| Compound | Symmetry | System | Method | Remark | Result |
|---|---|---|---|---|---|
| TlSbP2S6 | P21 | - | a photodiode's simulation (drift-diffusion, with HSE06's gap and AMSET on r²SCAN's bands) | - | photodiode f_3dB 0.30 GHz; η × f_3dB 0.30 GHz; J_sat 34.1 A/cm²; photodiode quantum efficiency (QE) at 355 nm 100 % |
| K2MgGeTe4 | No. 121 | - | a photodiode's simulation (drift-diffusion, with HSE06's gap and carriers and r²SCAN's spectrum) | for evenly absorbed light, since the calculation absorbs none | photodiode f_3dB 5.14 GHz; J_sat 1339.5 A/cm² |
| YAlO3 | No. 62 | - | a photodiode's simulation (drift-diffusion, with HSE06's gap and AMSET on r²SCAN's bands) | for evenly absorbed light, since the calculation absorbs none | photodiode f_3dB 4.33 GHz; J_sat 3112.6 A/cm² |
| LaOBr | No. 129 | - | a photodiode's simulation (drift-diffusion, with HSE06's gap and AMSET on r²SCAN's bands) | - | photodiode f_3dB 0.85 GHz; η × f_3dB 0.85 GHz; J_sat 90.4 A/cm²; photodiode quantum efficiency (QE) at 193 nm 100 % |
| K2Sn2S5 | C2/c | - | a photodiode's simulation (drift-diffusion, with HSE06's gap and AMSET on r²SCAN's bands) | - | photodiode f_3dB 1.45 GHz; η × f_3dB 1.45 GHz; J_sat 94.5 A/cm²; photodiode quantum efficiency (QE) at 355 nm 100 % |
| InTeCl | No. 14 | - | a photodiode's simulation (drift-diffusion, with HSE06's gap and AMSET on r²SCAN's bands) | for evenly absorbed light, since the calculation absorbs none | photodiode f_3dB 0.30 GHz; J_sat 82.0 A/cm² |
| Cs2GeI2Cl4 | No. 139 | - | a photodiode's simulation (drift-diffusion, with HSE06's gap and AMSET on r²SCAN's bands) | - | photodiode f_3dB 0.52 GHz; η × f_3dB 0.52 GHz; J_sat 14.9 A/cm²; photodiode quantum efficiency (QE) at 193 nm 100 % |
| Mg3Hg2Se5 | I-4m2 | - | a photodiode's simulation (drift-diffusion, with HSE06's gap and carriers and r²SCAN+rVV10's spectrum) | for evenly absorbed light, since the calculation absorbs none | photodiode f_3dB 3.64 GHz; J_sat 991.9 A/cm² |
| Ag3HgI3 | No. 12 | - | a photodiode's simulation (drift-diffusion, with HSE06's gap and AMSET on r²SCAN's bands) | - | photodiode f_3dB 1.72 GHz; η × f_3dB 1.72 GHz; J_sat 57.9 A/cm²; photodiode quantum efficiency (QE) at 355 nm 100 % |
| P2Se3 | No. 14 | - | a photodiode's simulation (drift-diffusion, with HSE06's gap and AMSET on r²SCAN's bands) | - | photodiode f_3dB 2.00 GHz; η × f_3dB 2.00 GHz; J_sat 114.6 A/cm²; photodiode quantum efficiency (QE) at 355 nm 100 % |
| BaO3 | No. 41 | - | a photodiode's simulation (drift-diffusion, with HSE06's gap and AMSET on r²SCAN's bands) | - | photodiode f_3dB 0.22 GHz; η × f_3dB 0.22 GHz; J_sat 18.5 A/cm²; photodiode quantum efficiency (QE) at 193 nm 100 % |
| HfTeO5 | No. 15 | wavelength: 193, thickness: 2000, diameter: 80, bias: 5, gap: G0W0, bands: semilocal | a photodiode's simulation (drift-diffusion, with G0W0's gap and AMSET on r²SCAN's bands) | - | photodiode f_3dB 3.95 GHz; photodiode quantum efficiency (QE) at 193 nm 100 %; η × f_3dB 3.95 GHz; J_sat 468.1 A/cm² |
| Sr7GeN6 | No. 60 | - | a photodiode's simulation (drift-diffusion, with HSE06's gap and AMSET on r²SCAN's bands) | - | photodiode f_3dB 4.46 GHz; η × f_3dB 4.46 GHz; J_sat 461.2 A/cm²; photodiode quantum efficiency (QE) at 355 nm 100 % |
| K3Ag(SCN)4 | No. 14 | - | a photodiode's simulation (drift-diffusion, with HSE06's gap and AMSET on r²SCAN's bands) | - | photodiode f_3dB 0.21 GHz; η × f_3dB 0.21 GHz; J_sat 8.1 A/cm²; photodiode quantum efficiency (QE) at 193 nm 100 % |
| Ba2MgTeO6 | Fm-3m | - | a photodiode's simulation (drift-diffusion, with HSE06's gap and AMSET on r²SCAN's bands) | - | photodiode f_3dB 9.48 GHz; η × f_3dB 9.48 GHz; J_sat 1497.9 A/cm²; photodiode quantum efficiency (QE) at 213 nm 100 % |
| Sb2S3 | No. 14 | - | a photodiode's simulation (drift-diffusion, with HSE06's gap and AMSET on r²SCAN's bands) | - | photodiode f_3dB 1.39 GHz; η × f_3dB 1.39 GHz; J_sat 120.1 A/cm²; photodiode quantum efficiency (QE) at 355 nm 100 % |
| Li8CeO6 | No. 148 | wavelength: 210, thickness: 2000, diameter: 80, bias: 5, gap: HSE06, bands: semilocal | a photodiode's simulation (drift-diffusion, with HSE06's gap and AMSET on r²SCAN's bands) | - | photodiode f_3dB 0.33 GHz; photodiode quantum efficiency (QE) at 210 nm 100 %; η × f_3dB 0.33 GHz; J_sat 27.5 A/cm² |
| BaC4O4 | No. 140 | - | a photodiode's simulation (drift-diffusion, with HSE06's gap and AMSET on r²SCAN's bands) | - | photodiode f_3dB 0.219 GHz; η × f_3dB 0.22 GHz; J_sat 17.5 A/cm²; photodiode quantum efficiency (QE) at 213 nm 100 % |
| KPd2O3 | No. 166 | - | a photodiode's simulation (drift-diffusion, with HSE06's gap and AMSET on r²SCAN's bands) | - | photodiode f_3dB 0.59 GHz; η × f_3dB 0.59 GHz; J_sat 20.2 A/cm²; photodiode quantum efficiency (QE) at 193 nm 100 % |
| In2HfS3 | No. 11 | wavelength: 487, thickness: 500, diameter: 5, bias: 0, gap: HSE06, bands: semilocal, shift: 0.41 | a photodiode's simulation (drift-diffusion from r²SCAN and HSE06, with an input set by hand) | with an input set by hand | photodiode f_3dB 5.71 GHz; photodiode quantum efficiency (QE) at 487 nm 100 %; η × f_3dB 5.71 GHz; J_sat 748.2 A/cm² |
| YPtBr | P-3m1 | wavelength: 530, thickness: 600, diameter: 10, bias: 0.5, gap: HSE06, bands: semilocal | a photodiode's simulation (drift-diffusion, with HSE06's gap and AMSET on r²SCAN's bands) | - | photodiode f_3dB 1.97 GHz; photodiode quantum efficiency (QE) at 530 nm 100 %; η × f_3dB 1.97 GHz; J_sat 180.0 A/cm² |
| InAsSe | No. 62 | - | a photodiode's simulation (drift-diffusion, with HSE06's gap and AMSET on r²SCAN's bands) | - | photodiode f_3dB 8.69 GHz; η × f_3dB 8.69 GHz; J_sat 574.5 A/cm²; photodiode quantum efficiency (QE) at 670 nm 100 % |
| PbBi2Se4 | No. 166 | wavelength: 1000, thickness: 2500, diameter: 30, bias: 5, gap: HSE06, bands: semilocal | a photodiode's simulation (drift-diffusion, with HSE06's gap and AMSET on r²SCAN's bands) | - | photodiode f_3dB 9.09 GHz; photodiode quantum efficiency (QE) at 1000 nm 100 %; η × f_3dB 9.09 GHz; J_sat 2466.2 A/cm² |
| CaAl2Se4 | No. 66 | - | a photodiode's simulation (drift-diffusion, with HSE06's gap and AMSET on r²SCAN's bands) | - | photodiode f_3dB 5.56 GHz; η × f_3dB 5.56 GHz; J_sat 561.0 A/cm²; photodiode quantum efficiency (QE) at 213 nm 100 % |
| Sb2AsS2 | No. 12 | - | a photodiode's simulation (drift-diffusion, with HSE06's gap and AMSET on r²SCAN's bands) | - | photodiode f_3dB 4.28 GHz; η × f_3dB 4.28 GHz; J_sat 1218.3 A/cm²; photodiode quantum efficiency (QE) at 670 nm 100 % |
| Ca2VN3 | No. 15 | - | a photodiode's simulation (drift-diffusion, with HSE06's gap and AMSET on r²SCAN's bands) | - | photodiode f_3dB 0.90 GHz; η × f_3dB 0.90 GHz; J_sat 77.0 A/cm²; photodiode quantum efficiency (QE) at 355 nm 100 % |
| Cs2Cu2ZrSe4 | No. 21 | - | a photodiode's simulation (drift-diffusion, with HSE06's gap and carriers and r²SCAN+rVV10's spectrum) | for evenly absorbed light, since the calculation absorbs none | photodiode f_3dB 2.84 GHz; J_sat 916.8 A/cm² |
| Bi4Se3S3 | Pmc21 | - | a photodiode's simulation (drift-diffusion, with HSE06's gap and AMSET on r²SCAN's bands) | - | photodiode f_3dB 5.06 GHz; η × f_3dB 5.06 GHz; J_sat 2519.8 A/cm²; photodiode quantum efficiency (QE) at 430 nm 100 % |
| Li2SiO3 | No. 36 | - | a photodiode's simulation (drift-diffusion, with HSE06's gap and AMSET on r²SCAN's bands) | for evenly absorbed light, since the calculation absorbs none | photodiode f_3dB 0.90 GHz; J_sat 158.6 A/cm² |
| NaSbP2S6 | No. 4 | - | a photodiode's simulation (drift-diffusion, with HSE06's gap and carriers and r²SCAN+rVV10's spectrum) | for evenly absorbed light, since the calculation absorbs none | photodiode f_3dB 1.23 GHz; J_sat 824.0 A/cm² |
| perovskite CaSnO3 | - | - | a photodiode's simulation (drift-diffusion, with HSE06's gap and AMSET on r²SCAN's bands) | - | photodiode f_3dB 9.86 GHz; η × f_3dB 9.86 GHz; J_sat 1541.3 A/cm²; photodiode quantum efficiency (QE) at 193 nm 100 % |
| Sr2Ca(BO3)2 | No. 15 | wavelength: 213, thickness: 1000, diameter: 30, bias: 2, gap: HSE06, bands: semilocal | a photodiode's simulation (drift-diffusion, with HSE06's gap and AMSET on r²SCAN's bands) | for evenly absorbed light, since the calculation absorbs none | photodiode f_3dB 1.21 GHz; J_sat 509.0 A/cm² |